Task: estimate the r²SCAN result for URu2Rh [P4/mmm, no. 123].
Answer: heat of formation -0.47 eV atom⁻¹

Q: What does r²SCAN give for Hg$_4$F$_9$ [R$\bar{3}$m, #166]?
A: The heat of formation is -1.45 eV atom⁻¹.

Q: What does PBE give for Dy$_2$PtAl$_6$Si$_4$ [R$\bar{3}$m, #166]?
A: The heat of formation is -0.52 eV atom⁻¹.

Task: estimate the r²SCAN+rVV10 result for CsLa$_2$Cl$_7$ [Cmcm, #63].
Answer: heat of formation -2.75 eV atom⁻¹

Q: What does r²SCAN give for LuMn$_2$Rh$_4$Sn [P4/mmm, #123]?
A: The heat of formation is -0.68 eV atom⁻¹.

Task: estimate the r²SCAN+rVV10 result for RbNaPbSe$_2$ [I$\bar{4}$m2, #119].
Answer: heat of formation -0.94 eV atom⁻¹

Task: estimate the r²SCAN result for NaAu$_3$Se$_2$ [P$\bar{3}$m1, #164].
Answer: heat of formation -0.33 eV atom⁻¹

Q: What does r²SCAN give for Ti2InB2 [P-6m2]?
A: The heat of formation is -0.80 eV atom⁻¹.